Computed values

Task: estimate the r2SCAN result for CoH3Sc in Cmcm, no. 63.
Answer: largest atomic moment 0.87 μB, magnetisation 0.00 T and lead of parallel spins over the best other order -124.8 meV per magnetic atom

Task: estimate the PBEsol result for Al3Ge2MoSc3 in P-62m, no. 189.
Answer: density 4.78 g/cm³ and states at Fermi level 0.63 per eV per atom